Simulation summary

We ran GLLB-SC on As2 Ba3 (P-3m1, no. 164) and found that its calculated min. direct gap is 1.141 eV.